r²SCAN predicts that Ru on Hf's site in monoclinic HfO2 [P21/c] (net spin 2 μB at charge 0 and 1 μB at charge -1) has a configuration coordinate displacement ΔQ for the 0/-1 transition of 1.48 amu^½ Å and a ΔR_max between charge states 0 and -1 of 0.09 Å.